Calculated properties

1. homogeneous gas-phase protolytic reaction between WO(OH)3F and H2O producing WO(OH)4 and HF: transition-state theory with Eckart tunneling on r2SCAN-D4//ωB97X-D3(BJ) (remark: the same calculation in ωB97M-V missed its lab check on rates) log₁₀[k∞(100 °C)/(cm³ molec⁻¹ s⁻¹)] -16.4, log₁₀[k∞(200 °C)/(cm³ molec⁻¹ s⁻¹)] -15.1, log₁₀[k∞(300 °C)/(cm³ molec⁻¹ s⁻¹)] -14.7, log₁₀[k∞(400 °C)/(cm³ molec⁻¹ s⁻¹)] -14.5
2. the gas-phase ligand exchange TaH3Cp2 + SiH3N(CH3)2 → TaH2(N(CH3)2)Cp2 + SiH4: transition-state theory with Eckart tunneling on PW6B95-D3(BJ)//ωB97X-D3(BJ) (remark: not checked against measurements) log₁₀[k∞(100 °C)/(cm³ molec⁻¹ s⁻¹)] -32.9, log₁₀[k∞(200 °C)/(cm³ molec⁻¹ s⁻¹)] -29.4, log₁₀[k∞(300 °C)/(cm³ molec⁻¹ s⁻¹)] -27.2, log₁₀[k∞(400 °C)/(cm³ molec⁻¹ s⁻¹)] -25.5
3. homogeneous gas-phase protolytic reaction between Nb(CH3)3Cl2 and N2H4 producing Nb(NH2NH)(CH3)3Cl and HCl: transition-state theory with Eckart tunneling on r2SCAN-D4//ωB97X-D3(BJ) (remark: the same calculation in ωB97M-V missed its lab check on rates; a lower saddle may exist; a far lower saddle may exist; another path may be far faster) log₁₀[k∞(100 °C)/(cm³ molec⁻¹ s⁻¹)] -17.9, log₁₀[k∞(200 °C)/(cm³ molec⁻¹ s⁻¹)] -17.2, log₁₀[k∞(300 °C)/(cm³ molec⁻¹ s⁻¹)] -16.7, log₁₀[k∞(400 °C)/(cm³ molec⁻¹ s⁻¹)] -16.3
4. gas-phase ligand exchange Cu(iPr-amd) + SiCl4 → CuCl + SiCl3N(C(CH3)(NCH(CH3)2))(CH(CH3)2), iPr-amd: N,N'-diisopropylacetamidinate: transition-state theory with Eckart tunneling on r2SCAN-D4//ωB97X-D3(BJ) (remark: not checked against measurements; overstated, as the saddle lies below the reactants; the pair may be trapped as a complex) log₁₀[k∞(100 °C)/(cm³ molec⁻¹ s⁻¹)] -15.1, log₁₀[k∞(200 °C)/(cm³ molec⁻¹ s⁻¹)] -15.3, log₁₀[k∞(300 °C)/(cm³ molec⁻¹ s⁻¹)] -15.4, log₁₀[k∞(400 °C)/(cm³ molec⁻¹ s⁻¹)] -15.5
5. the gas-phase ligand exchange SiHF3 + BH3 → SiH2F2 + BH2F: transition-state theory with Eckart tunneling on CCSD(T)//ωB97X-D3(BJ) (remark: not checked against measurements) log₁₀[k∞(100 °C)/(cm³ molec⁻¹ s⁻¹)] -23.3, log₁₀[k∞(200 °C)/(cm³ molec⁻¹ s⁻¹)] -21.2, log₁₀[k∞(300 °C)/(cm³ molec⁻¹ s⁻¹)] -19.7, log₁₀[k∞(400 °C)/(cm³ molec⁻¹ s⁻¹)] -18.7
6. bimolecular gas-phase abstraction [Cu(dmap)2] + H → [Cu(CH3N(CH3)CH2C(CH3)O)(dmap)] + H2, dmap: 1-dimethylamino-2-propoxide: transition-state theory with Eckart tunneling on ωB97M-V//ωB97X-D3(BJ) (remark: not checked against measurements; spin-contaminated) log₁₀[k∞(100 °C)/(cm³ molec⁻¹ s⁻¹)] -11.8, log₁₀[k∞(200 °C)/(cm³ molec⁻¹ s⁻¹)] -11.5, log₁₀[k∞(300 °C)/(cm³ molec⁻¹ s⁻¹)] -11.4, log₁₀[k∞(400 °C)/(cm³ molec⁻¹ s⁻¹)] -11.2
7. homogeneous gas-phase protolytic reaction between GeCl4 and CH3CH2OH producing GeCl3OCH2CH3 and HCl: transition-state theory with Eckart tunneling on CCSD(T)//ωB97X-D3(BJ) (remark: the same calculation in ωB97M-V missed its lab check on rates; its basis overbinds saddles with such heavy atoms, so the barrier is probably too low) log₁₀[k∞(100 °C)/(cm³ molec⁻¹ s⁻¹)] -24.1, log₁₀[k∞(200 °C)/(cm³ molec⁻¹ s⁻¹)] -22.1, log₁₀[k∞(300 °C)/(cm³ molec⁻¹ s⁻¹)] -20.8, log₁₀[k∞(400 °C)/(cm³ molec⁻¹ s⁻¹)] -19.8
8. bimolecular oxidative-addition reaction between IrH(CO)3(g) and CH4(g) producing IrH2(CH3)(CO)3(g): transition-state theory with Eckart tunneling on CCSD(T)//ωB97X-D3(BJ) (remark: the same calculation in ωB97M-V missed its lab check on rates; may be far slower at low pressure; its basis overbinds saddles with such heavy atoms, so the barrier is probably too low) log₁₀[k∞(100 °C)/(cm³ molec⁻¹ s⁻¹)] -25.8, log₁₀[k∞(200 °C)/(cm³ molec⁻¹ s⁻¹)] -23.1, log₁₀[k∞(300 °C)/(cm³ molec⁻¹ s⁻¹)] -21.3, log₁₀[k∞(400 °C)/(cm³ molec⁻¹ s⁻¹)] -20.0
9. metathesis reaction IrCl(CO)3 + SiH2I2 → IrI(CO)3 + SiH2ClI in the gas phase: transition-state theory with Eckart tunneling on ωB97M-V//ωB97X-D3(BJ) (remark: not checked against measurements) log₁₀[k∞(100 °C)/(cm³ molec⁻¹ s⁻¹)] -23.5, log₁₀[k∞(200 °C)/(cm³ molec⁻¹ s⁻¹)] -21.8, log₁₀[k∞(300 °C)/(cm³ molec⁻¹ s⁻¹)] -20.7, log₁₀[k∞(400 °C)/(cm³ molec⁻¹ s⁻¹)] -20.0
10. the gas-phase protolysis TaBr5 + (CH3)3CNH2 → Ta((CH3)3CNH)Br4 + HBr: transition-state theory with Eckart tunneling on r2SCAN-D4//ωB97X-D3(BJ) (remark: the same calculation in ωB97M-V missed its lab check on rates) log₁₀[k∞(100 °C)/(cm³ molec⁻¹ s⁻¹)] -20.2, log₁₀[k∞(200 °C)/(cm³ molec⁻¹ s⁻¹)] -19.3, log₁₀[k∞(300 °C)/(cm³ molec⁻¹ s⁻¹)] -18.6, log₁₀[k∞(400 °C)/(cm³ molec⁻¹ s⁻¹)] -18.1
11. homogeneous gas-phase protolytic reaction between RuF5 and HCOOH producing Ru(HCOO)F4 and HF: transition-state theory with Eckart tunneling on CCSD(T)//ωB97X-D3(BJ) (remark: the same calculation in ωB97M-V missed its lab check on rates; overstated, as the saddle lies below the reactants; its basis overbinds saddles with such heavy atoms, so the barrier is probably too low) log₁₀[k∞(100 °C)/(cm³ molec⁻¹ s⁻¹)] -9.4, log₁₀[k∞(200 °C)/(cm³ molec⁻¹ s⁻¹)] -9.4, log₁₀[k∞(300 °C)/(cm³ molec⁻¹ s⁻¹)] -9.6, log₁₀[k∞(400 °C)/(cm³ molec⁻¹ s⁻¹)] -10.0
12. bimolecular oxidative-addition reaction between NiCl2(g) and CH3CH2I(g) producing Ni(C2H5)Cl2I(g): transition-state theory with Eckart tunneling on ωB97M-V//ωB97X-D3(BJ) (remark: this method missed its lab check on rates; may be far slower at low pressure; backside and radical paths weren't searched) log₁₀[k∞(100 °C)/(cm³ molec⁻¹ s⁻¹)] -30.6, log₁₀[k∞(200 °C)/(cm³ molec⁻¹ s⁻¹)] -27.0, log₁₀[k∞(300 °C)/(cm³ molec⁻¹ s⁻¹)] -24.6, log₁₀[k∞(400 °C)/(cm³ molec⁻¹ s⁻¹)] -22.9
13. metathesis reaction TiF4 + SiCl(CH3)3 → TiClF3 + SiF(CH3)3 in the gas phase: transition-state theory with Eckart tunneling on ωB97M-V//ωB97X-D3(BJ) (remark: not checked against measurements) log₁₀[k∞(100 °C)/(cm³ molec⁻¹ s⁻¹)] -24.6, log₁₀[k∞(200 °C)/(cm³ molec⁻¹ s⁻¹)] -22.6, log₁₀[k∞(300 °C)/(cm³ molec⁻¹ s⁻¹)] -21.2, log₁₀[k∞(400 °C)/(cm³ molec⁻¹ s⁻¹)] -20.2
14. homogeneous gas-phase protolytic reaction between AlCl3 and PH3 producing Al(PH2)Cl2 and HCl: transition-state theory with Eckart tunneling on r2SCAN-D4//ωB97X-D3(BJ) (remark: the same calculation in ωB97M-V missed its lab check on rates) log₁₀[k∞(100 °C)/(cm³ molec⁻¹ s⁻¹)] -23.6, log₁₀[k∞(200 °C)/(cm³ molec⁻¹ s⁻¹)] -21.3, log₁₀[k∞(300 °C)/(cm³ molec⁻¹ s⁻¹)] -19.8, log₁₀[k∞(400 °C)/(cm³ molec⁻¹ s⁻¹)] -18.7
15. the gas-phase ligand exchange TaBr5 + GeH4 → TaHBr4 + GeH3Br: transition-state theory with Eckart tunneling on PW6B95-D3(BJ)//ωB97X-D3(BJ) (remark: not checked against measurements) log₁₀[k∞(100 °C)/(cm³ molec⁻¹ s⁻¹)] -24.1, log₁₀[k∞(200 °C)/(cm³ molec⁻¹ s⁻¹)] -21.8, log₁₀[k∞(300 °C)/(cm³ molec⁻¹ s⁻¹)] -20.3, log₁₀[k∞(400 °C)/(cm³ molec⁻¹ s⁻¹)] -19.2
16. gas-phase protolysis Ru(Me-amd)2(CO)2 + HCOOH → Ru(Me-amd)(HCOO)(CO)2 + HMe-amd, HMe-amd: N,N'-dimethylacetamidine, Me-amd: N,N'-dimethylacetamidinate: transition-state theory with Eckart tunneling on ωB97M-V//ωB97X-D3(BJ) (remark: this method missed its lab check on rates) log₁₀[k∞(100 °C)/(cm³ molec⁻¹ s⁻¹)] -17.6, log₁₀[k∞(200 °C)/(cm³ molec⁻¹ s⁻¹)] -17.1, log₁₀[k∞(300 °C)/(cm³ molec⁻¹ s⁻¹)] -16.7, log₁₀[k∞(400 °C)/(cm³ molec⁻¹ s⁻¹)] -16.5